crystal & space group & theory & result \\
\hline
CaMg₂Al₂N₄ & Cm & GW (G0W0 from r2SCAN) & calculated smallest direct gap 4.03 eV; spectral weight of the quasiparticle peak at the VBM 0.77; QP weight at the CBM 0.82 \\
Rb₂TlMg₂Br₇ & I4/mmm & r2SCAN+rVV10 & calculated smallest direct gap 4.60 eV; calculated E_gap with SO coupling 3.96 eV \\
Bi₂CmO₄I & P4/mmm & HSE06 hybrid DFT & calculated smallest direct gap 2.11 eV \\
CsCrP₂Se₇ & C2 & HSE06 hybrid DFT & calculated smallest direct gap 2.42 eV \\
GaTaBr₆ & C2/m & HSE06 hybrid DFT & calculated smallest direct gap 1.28 eV; calculated E_gap with SO coupling 1.17 eV; calculated min. direct gap (incl. SOC) 1.22 eV \\
YNbN2 & P63/mmc & HSE06 hybrid DFT & calculated smallest direct gap 0.76 eV; calculated E_gap with SO coupling 0.35 eV; calculated min. direct gap (incl. SOC) 0.70 eV \\
Tl₂FeSnF₆ & Pmmn & r2SCAN+U & calculated smallest direct gap 1.86 eV; calculated E_gap with SO coupling 1.71 eV \\
CdHfBr6 & P-31c & r2SCAN+rVV10 & calculated smallest direct gap 3.30 eV; calculated E_gap with SO coupling 3.16 eV \\
Sr₂ScPuO₆ & P2₁/c & HSE06 hybrid DFT & calculated smallest direct gap 2.84 eV \\
Rb₃YPu₂S₆ & C2/m & HSE06 hybrid DFT & calculated smallest direct gap 2.68 eV \\
C₁₂H₁₈N₄O₆U & P1̄ & HSE06 hybrid DFT & calculated smallest direct gap 3.40 eV; calculated E_gap with SO coupling 3.25 eV; calculated min. direct gap (incl. SOC) 3.25 eV \\
RuIn₃ & P4₂/mnm & GW (G0W0 from r2SCAN) & calculated smallest direct gap 0.90 eV; spectral weight of the quasiparticle peak at the VBM 0.76; QP weight at the CBM 0.75; calculated E_gap with SO coupling 0.49 eV; calculated min. direct gap (incl. SOC) 0.90 eV \\
CdMnCr₄S₈ & F4̄3m & HSE06 hybrid DFT & calculated smallest direct gap 2.06 eV \\
Cs₃K₂NpF₉ & P3̄m1 & HSE06 hybrid DFT & calculated smallest direct gap 4.19 eV \\
Ac(BH₄)₃ & Fm3̄c & HSE06 hybrid DFT & calculated smallest direct gap 6.55 eV; calculated E_gap with SO coupling 6.36 eV; calculated min. direct gap (incl. SOC) 6.36 eV \\
Sn₃Sb₄ & P4̄3m & HSE06 hybrid DFT & calculated smallest direct gap 0.42 eV; calculated E_gap with SO coupling 0.24 eV; calculated min. direct gap (incl. SOC) 0.26 eV \\
Eu₅Ru₂O₁₂ & C2/m & r2SCAN meta-GGA & calculated smallest direct gap 0.28 eV \\
Sr8Bi5Cl & I-4 & HSE06 hybrid DFT & calculated smallest direct gap 0.90 eV; calculated E_gap with SO coupling 0.43 eV; calculated min. direct gap (incl. SOC) 0.43 eV \\
ordered Sc₀.₂₅Al₀.₇₅N & Cm & HSE06 hybrid DFT & calculated smallest direct gap 5.09 eV; calculated E_gap with SO coupling 5.03 eV \\
Ba₃Sc₂TeO₉ & P6₃mc & HSE06 hybrid DFT & calculated smallest direct gap 4.97 eV; calculated E_gap with SO coupling 4.97 eV; calculated min. direct gap (incl. SOC) 4.97 eV \\
Cs₃UCl₇ & Cm & HSE06 hybrid DFT & calculated smallest direct gap 3.23 eV \\
YBO₃ & R3̄c & HSE06 hybrid DFT & calculated smallest direct gap 7.05 eV; calculated E_gap with SO coupling 7.05 eV \\
Li2Sr3Mg2Bi4 & P-3m1 & HSE06 hybrid DFT & calculated smallest direct gap 1.12 eV; calculated E_gap with SO coupling 0.51 eV; calculated min. direct gap (incl. SOC) 0.51 eV \\
Mg₂InVO₆ & R3 & HSE06 hybrid DFT & calculated smallest direct gap 3.34 eV; calculated E_gap with SO coupling 3.28 eV \\
Rb₃(SeO₄)F & P4̄3m & HSE06 hybrid DFT & calculated smallest direct gap 6.02 eV; calculated E_gap with SO coupling 6.02 eV \\
ordered Na₀.₈Li₀.₂Br & R3̄m & HSE06 hybrid DFT & calculated smallest direct gap 5.58 eV; calculated E_gap with SO coupling 5.40 eV; calculated min. direct gap (incl. SOC) 5.40 eV \\
NaI·H2O & Pmma & r2SCAN+rVV10 & calculated smallest direct gap 4.33 eV; calculated E_gap with SO coupling 4.07 eV \\
Rb₃Ta(O₂)₄ & I4̄2m & r2SCAN meta-GGA & calculated smallest direct gap 4.09 eV; calculated E_gap with SO coupling 3.92 eV \\
MgZnSnF6 & P312 & HSE06 hybrid DFT & calculated smallest direct gap 5.27 eV; calculated E_gap with SO coupling 4.93 eV; calculated min. direct gap (incl. SOC) 5.23 eV \\
defect chalcopyrite HgGa₂Te₄ & I4̄ & HSE06 hybrid DFT & calculated smallest direct gap 1.53 eV; calculated E_gap with SO coupling 1.22 eV; calculated min. direct gap (incl. SOC) 1.22 eV \\
CsLiHgF₄ & P2₁/m & HSE06 hybrid DFT & calculated smallest direct gap 4.53 eV; calculated E_gap with SO coupling 4.39 eV; calculated min. direct gap (incl. SOC) 4.39 eV \\
SrAgAsO₄ & Imma & r2SCAN meta-GGA & calculated smallest direct gap 2.04 eV \\